[HSE06 hybrid DFT] BaCuGe3 (I4mm), K substituting for Ba, 1 in 5: D(E) averaged from about 0.4 eV below to about 0.4 eV above E_F = 0.224 states/eV per atom
[vdW-DF2] C15 NbCr2 (Fd-3m): D(E) averaged from about 0.4 eV below to about 0.4 eV above E_F = 1.233 states/eV per atom
[r2SCAN+SOC] Ti5NaSe8 (C2/m), neutral vacancy on the Ti sublattice (V_Ti) (site 3 of 3), 28-atom cell: D(E) averaged from about 0.4 eV below to about 0.4 eV above E_F = 0.580 states/eV per atom
[HSE06 hybrid DFT] YPdSn (P31m): D(E) averaged from about 0.4 eV below to about 0.4 eV above E_F = 0.321 states/eV per atom
[HSE06 hybrid DFT] AuSnBi (P3m1), Sb substituting for Sn, 1 in 9: D(E) averaged from about 0.4 eV below to about 0.4 eV above E_F = 0.429 states/eV per atom
[DFT (PBEsol)] Ru2YGeC (Cmcm), neutral C interstitial (C_i), 30-atom cell: D(E) averaged from about 0.4 eV below to about 0.4 eV above E_F = 0.486 states/eV per atom
[N12] neptunium monosulfide (NpS) (Pm-3m), neutral vacancy on the Np sublattice (V_Np), 32-atom cell: D(E) averaged from about 0.4 eV below to about 0.4 eV above E_F = 2.311 states/eV per atom, spin polarization P close to the Fermi level = 85.42 %, total magnetic moment per cell = 67.72 Bohr magnetons, maximum site-projected spin moment = 4.239 Bohr magnetons
[DFT (PBEsol)] AlIn2Zr3 (P4/mmm), neutral H interstitial defect (H_i), 24-atom cell: D(E) averaged from about 0.4 eV below to about 0.4 eV above E_F = 0.650 states/eV per atom
[r2SCAN meta-GGA] γ-nickel, neutral H interstitial defect (H_i), 27-atom cell: D(E) averaged from about 0.4 eV below to about 0.4 eV above E_F = 1.186 states/eV per atom, spin polarization P close to the Fermi level = -75.83 %, total magnetic moment per cell = 19.33 Bohr magnetons, maximum site-projected spin moment = 0.769 Bohr magnetons
[optB88-vdW] La5Sb3Br (P63/mcm): D(E) averaged from about 0.4 eV below to about 0.4 eV above E_F = 0.708 states/eV per atom
[rev-vdW-DF2] Sb3AsTe3 (Pm): D(E) averaged from about 0.4 eV below to about 0.4 eV above E_F = 0.188 states/eV per atom, formation energy referenced to the R-3m phases of Sb4Te3 and As4Te3 = 4.011 meV per atom
[vdW-DF-cx] orthorhombic copper germanium selenide, Ga dopant on a Ge site (Ga_Ge), 1 in 5: D(E) averaged from about 0.4 eV below to about 0.4 eV above E_F = 0.250 states/eV per atom
[DFT (PBEsol)] SnSb11 (P3m1), neutral vacancy on the Sn sublattice (V_Sn), 48-atom cell: D(E) averaged from about 0.4 eV below to about 0.4 eV above E_F = 0.383 states/eV per atom
[r2SCAN meta-GGA] Cu4PdSr2Sb3 (C222), As dopant on a Sb site (As_Sb) (4-fold site), 1 in 9: D(E) averaged from about 0.4 eV below to about 0.4 eV above E_F = 0.281 states/eV per atom
[TM] La2AuZnSi2 (P-6m2): D(E) averaged from about 0.4 eV below to about 0.4 eV above E_F = 0.672 states/eV per atom
[r2SCAN meta-GGA] AlCdAg2Te4 (C2): D(E) averaged from about 0.4 eV below to about 0.4 eV above E_F = 0.520 states/eV per atom
[MS2] Ra2LuMoO6 (I4/mmm), Se substituting for O, 1 in 18: D(E) averaged from about 0.4 eV below to about 0.4 eV above E_F = 0.417 states/eV per atom
[r2SCAN+SOC] Y2La3Se6 (C2/m): D(E) averaged from about 0.4 eV below to about 0.4 eV above E_F = 0.329 states/eV per atom
[DFT-LDA] Fe2Sr3O4Cl2 (I4/mmm), neutral H interstitial defect (H_i), 33-atom cell: D(E) averaged from about 0.4 eV below to about 0.4 eV above E_F = 0.389 states/eV per atom, spin polarization P close to the Fermi level = -77.28 %, total magnetic moment per cell = 19.26 Bohr magnetons, maximum site-projected spin moment = 3.021 Bohr magnetons
[HISS] rock-salt indium arsenide (Fm-3m), Ta dopant on an In site (Ta_In), 1 in 16: D(E) averaged from about 0.4 eV below to about 0.4 eV above E_F = 0.355 states/eV per atom
[DFT (PBEsol)] HfCo2Si2 (I4/mmm), Cu dopant on a Co site (Cu_Co), 1 in 10: D(E) averaged from about 0.4 eV below to about 0.4 eV above E_F = 0.578 states/eV per atom
[optB88-vdW] WNb2TaS8 (P-6m2): D(E) averaged from about 0.4 eV below to about 0.4 eV above E_F = 0.532 states/eV per atom
[TM] Sn2Si5 (P1), B dopant on a Si site (B_Si) (site 10 of 10), 1 in 20: D(E) averaged from about 0.4 eV below to about 0.4 eV above E_F = 0.108 states/eV per atom
[HSE06 hybrid DFT] Pd3Ba8P (R-3m), S dopant on a P site (S_P), 1 in 4: D(E) averaged from about 0.4 eV below to about 0.4 eV above E_F = 0.640 states/eV per atom
[r2SCAN meta-GGA] CoFeCaC2 (I-4m2): D(E) averaged from about 0.4 eV below to about 0.4 eV above E_F = 0.401 states/eV per atom
[SCAN] Pt2NiZr5 (P-4m2): D(E) averaged from about 0.4 eV below to about 0.4 eV above E_F = 0.795 states/eV per atom
[r2SCAN+SOC] Sn5Cu3Au3Pd (Cm): D(E) averaged from about 0.4 eV below to about 0.4 eV above E_F = 0.363 states/eV per atom
[DFT-LDA] Mo2W4VTa (P-4m2): D(E) averaged from about 0.4 eV below to about 0.4 eV above E_F = 0.466 states/eV per atom
[r2SCAN+SOC] Ba4SrSn3O12 (Im-3m): D(E) averaged from about 0.4 eV below to about 0.4 eV above E_F = 0.777 states/eV per atom
[HSE06 hybrid DFT] AlCu4 (P213), Pb dopant on an Al site (Pb_Al), 25% Pb: D(E) averaged from about 0.4 eV below to about 0.4 eV above E_F = 0.174 states/eV per atom
[r2SCAN+rVV10] W3TaSSe7 (Cm), neutral W on the Se site (W_Se) (site 1 of 7), 24-atom cell: D(E) averaged from about 0.4 eV below to about 0.4 eV above E_F = 0.391 states/eV per atom
[MS-B86bl] PtCo2Fe9 (P4/mmm), Ni dopant on a Co site (Ni_Co), 1 in 4: D(E) averaged from about 0.4 eV below to about 0.4 eV above E_F = 0.592 states/eV per atom, spin polarization P close to the Fermi level = -33.16 %, total magnetic moment per cell = 55.46 Bohr magnetons, maximum site-projected spin moment = 2.830 Bohr magnetons